r²SCAN+rVV10 run on La4AuCl3 [I4/mmm, tetragonal], neutral vacancy on the Cl sublattice finished: vacancy-induced Δμ_tot = 0.00 μB
r²SCAN run on Li3MgMnN3 [R-3, rhombohedral], neutral vacancy on the N sublattice finished: vacancy-induced Δμ_tot = 1 μB
r²SCAN+rVV10 run on LaAgBi2 [P4/nmm], neutral Bi vacancy finished: vacancy-induced Δμ_tot = 0.00 μB
r²SCAN+rVV10 run on Ag2Te2Se [R-3m, rhombohedral], neutral vacancy on the Te sublattice finished: vacancy-induced Δμ_tot = 0.00 μB
r²SCAN run on ordered HfGa1.5Al0.5 [Cmmm, orthorhombic], neutral vacancy on the Hf sublattice finished: vacancy-induced Δμ_tot = 0.00 μB
r²SCAN run on Cr3Rh7 [C2/m, monoclinic], neutral vacancy on the Rh sublattice finished: vacancy-induced Δμ_tot = 1.21 μB
r²SCAN run on ordered Mg0.5Cd0.25Zn0.25Se [I-42m, tetragonal], neutral vacancy on the Zn sublattice finished: vacancy-induced Δμ_tot = 0.00 μB
PBEsol run on Bi6SbO12 [R-3], neutral O vacancy finished: vacancy-induced Δμ_tot = 0.00 μB
r²SCAN+U run on SrMnP2O7 (strontium manganese diphosphate) [P2_1/c, monoclinic], neutral vacancy on the O sublattice finished: vacancy-induced Δμ_tot = 0.00 μB
r²SCAN run on Sc5HfRh6 [Cmmm, orthorhombic], neutral vacancy on the Hf sublattice finished: vacancy-induced Δμ_tot = 0.00 μB
r²SCAN run on Na2PdS2 [Cmc21], neutral S vacancy finished: vacancy-induced Δμ_tot = 0.00 μB
r²SCAN run on YO (yttrium(II) oxide) [R-3m, rhombohedral], neutral vacancy on the O sublattice finished: vacancy-induced Δμ_tot = 0.00 μB
r²SCAN run on NaAu4Ga2 [P2_1/c, monoclinic], neutral vacancy on the Na sublattice finished: vacancy-induced Δμ_tot = 0.00 μB
r²SCAN run on Sr3Al3Ge2SbO14 [P321, trigonal], neutral vacancy on the Al sublattice finished: vacancy-induced Δμ_tot = 1 μB
r²SCAN run on Pd2MnIn [Fm-3m, cubic], neutral vacancy on the In sublattice finished: vacancy-induced Δμ_tot = 0.67 μB
r²SCAN run on thorium brannerite (ThTi2O6), neutral vacancy on the Ti sublattice finished: vacancy-induced Δμ_tot = 0.00 μB
r²SCAN+rVV10 run on Ge3TeSe2 [P-3m1, trigonal], neutral vacancy on the Te sublattice finished: vacancy-induced Δμ_tot = 0.00 μB
r²SCAN+rVV10 run on KCd2Sb2 [P4/nmm, tetragonal], neutral vacancy on the Cd sublattice finished: vacancy-induced Δμ_tot = 0.00 μB
r²SCAN+rVV10 run on TlLa5Se8 [I-4, tetragonal], neutral vacancy on the La sublattice finished: vacancy-induced Δμ_tot = 0.00 μB
r²SCAN+rVV10 run on CdBeTe2 [I-42d, tetragonal], neutral vacancy on the Te sublattice finished: vacancy-induced Δμ_tot = 0.00 μB
r²SCAN run on ThNb2O7 [Cmcm, orthorhombic], neutral vacancy on the O sublattice finished: vacancy-induced Δμ_tot = 0.00 μB
r²SCAN+U run on CaFeF5 [P2_1/c, monoclinic], neutral vacancy on the Fe sublattice finished: vacancy-induced Δμ_tot = 4 μB
r²SCAN run on Hf2AlC MAX phase [P6_3/mmc, hexagonal], neutral vacancy on the Al sublattice finished: vacancy-induced Δμ_tot = 0.00 μB
r²SCAN run on LiGeBO4 [I-4, tetragonal], neutral vacancy on the O sublattice finished: vacancy-induced Δμ_tot = 0.00 μB
r²SCAN run on Cr2SiO4 (chromous orthosilicate) [Fddd, orthorhombic], neutral vacancy on the Si sublattice finished: vacancy-induced Δμ_tot = 0.00 μB
r²SCAN run on Sc6Au5Zn [Cmmm, orthorhombic], neutral vacancy on the Sc sublattice finished: vacancy-induced Δμ_tot = 0.00 μB
r²SCAN run on GdScO3 (gadolinium scandium oxide) [Pnma, orthorhombic], neutral vacancy on the O sublattice finished: vacancy-induced Δμ_tot = 0.00 μB
r²SCAN run on BaPtCuAl5 [Imm2], neutral Ba vacancy finished: vacancy-induced Δμ_tot = 0.00 μB
PBEsol run on Sr2Pt4In3 [Cmce, orthorhombic], neutral vacancy on the Sr sublattice finished: vacancy-induced Δμ_tot = 0.00 μB
r²SCAN+rVV10 run on Cs2SiS3 [C2/m, monoclinic], neutral vacancy on the Si sublattice finished: vacancy-induced Δμ_tot = 0.00 μB
r²SCAN run on Ba2La2Se5 [Cmce, orthorhombic], neutral vacancy on the La sublattice finished: vacancy-induced Δμ_tot = 1 μB
r²SCAN+rVV10 run on KNd2CuS4 [Cmcm, orthorhombic], neutral vacancy on the S sublattice (remark: 4f moments left out) finished: vacancy-induced Δμ_tot = 0.00 μB